Crystal  Symmetry  Case  Theory  Remark  Result
NaP15  P-1  (1-11) surface, ending in 3 P over 3 P and 3 P  r2SCAN+rVV10  -  surface energy 0.2 J/m2
monoclinic Cu2HgSSiTe3  Cm  F-for-Te substitution, 2a site at x = 0.64, y = 0, z = 0.19, growth conditions giving the lowest defect formation energy  r2SCAN+rVV10 with HSE06 band edges  further charges may be stable  formation energy with Fermi level at valence band top (charge +1) 0.97 eV; formation energy with Fermi level at valence band top (charge -1) 1.91 eV
tetragonal Hf2NiRuSb2  I-42d  (101) surface plane, half a plane of HfSb termination above Ru, HfSb and Ni  DFT (r2SCAN)  -  work function 3.8 eV
ZnPdF5  C2/c  (11-1) surface, ending in Zn over 2 F  DFT (r2SCAN)  -  surface energy 0.4 J/m2